DFT results

With PBEsol ΔSCF on r²SCAN+rVV10 geometries, we obtain for an N atom (in C4H12NSi; bonded to 2 C and Si, and to Al of the surface) of reacted SiMe2(NMe2)2 (split into C4H12NSi (on Al and O) and C2H6N (on Al)) on clean α-Al₂O₃(0001) (coverage 0.73 per nm²) (remark: its lab check passed, but had no case like this; other products may be lower) a core-level N 1s binding energy (from the vacuum level of the adsorbate-free surface, calibrated to one measured line) of 404.76 eV.